Within r²SCAN, monoclinic ZrMgNd2O6 (space group P2_1/c) (remark: 4f moments left out) is found to have a magnetization M of 0.00 μB per atom.

An interstitial Cu atom (Cu_i) in rhombohedral aluminium monosulfide (AlS) (space group R3m) was studied in r2SCAN+rVV10, against HSE06's band edges, where its donor energy level below the bottom of the conduction band equals 0.43 eV and its deepest defect energy level (above the VBM or below the CBM, whichever is closer) equals 0.43 eV.

CaHfIr2 (space group P4/mmm) was studied in GGA-PBEsol, where its volume per atom equals 18.2 Å^3/atom.

An interstitial H atom (H_i) in orthorhombic ReNb2Hf (space group Immm) was studied in r²SCAN, where its binding energy (BE) of one additional H atom equals 0.34 eV, its volume change on inserting one H atom equals 3.0 Å³ and its H-induced change in net cell magnetic moment (one atom added) equals 0.00 μB.

the (01-18) rhombohedral Y4N3 surface (space group R-3m) was studied in r²SCAN, where its E_vac − E_F equals 2.35 eV.

CuAs2 (space group C2/c) was studied in r²SCAN, where its enthalpy of formation equals 0.01 eV per atom.

orthorhombic divanadium pentoxide (V2O5) (space group Pnma) was studied in an optimally tuned hybrid, where its calculated VBM–CBM gap equals 3.83 eV. When V2O5 (orthorhombic, Pmmn) is measured, the optical gap is 2.2 eV (single crystal, optical absorption edge).

Within r²SCAN, the (111) cubic AlCo2Si surface (space group Fm-3m) is found to have a surface energy σ of 2.31 J m-2.

the (011) hexagonal InY2 surface (space group P6_3/mmc) was studied in r²SCAN, where its surface energy σ equals 1.12 J m-2.

the (110) orthorhombic CrHfSi surface (space group Pnma) was studied in r²SCAN, where its surface energy σ equals 2.29 J m-2.

tetragonal BeZnSe2 (space group I-42d) was studied in B3LYP, where its volume per atom equals 20.6 Å^3/atom.

Within HSEsol, tetragonal Cd11HgMg4Te16 (space group I-42m) is found to have a calculated VBM–CBM gap of 1.78 eV.